Computed values

Q: What does WC give for Pd2Pt3Co2 [C2/m] (NM calculation)?
A: The DOS near EF (about ±0.4 eV) is 1.943 states/eV per atom.

Q: What does r2SCAN give for Mo3TiSe2Te6 [P3m1] ((0001)-plane biaxial strain: -1.5%, cell clamped out of plane)?
A: The DOS near EF (about ±0.4 eV) is 0.294 states/eV per atom.

Task: estimate the PBEsol result for TaNbFe4Pt2 [P4/mmm] (spins ferromagnetic).
Answer: DOS near EF (about ±0.4 eV) 0.886 states/eV per atom, spin polarization near EF -51.36 % and largest atomic spin magnetic moment 1.696 Bohr magnetons

Q: What does PBEsol give for Au7LaO12 [Im-3]?
A: The DOS near EF (about ±0.4 eV) is 0.303 states/eV per atom.

Q: What does WC give for Ta6ON5 [I4/mmm]?
A: The DOS near EF (about ±0.4 eV) is 0.534 states/eV per atom.

Q: What does optB88-vdW give for Sn4TaS6Se4 [P3m1]?
A: The DOS near EF (about ±0.4 eV) is 0.217 states/eV per atom.

Task: estimate the PBEsol result for RhCoTiSi [Cmmm] (at 10 gigapascals).
Answer: DOS near EF (about ±0.4 eV) 0.633 states/eV per atom

Q: What does r2SCAN give for Cu2MgO3 [Pmmn] (uniaxial [100] strain of +1%) (remark: doubtful: the average over energy may be far from the value at the Fermi level itself, and can even change the other way)?
A: The DOS near EF (about ±0.4 eV) is 0.353 states/eV per atom.